BaMgZn2Al2 [P-3m1] was studied in DFT-r2SCAN, where its electronic density of states at the Fermi level N(E_F) equals 0.44 per eV per atom.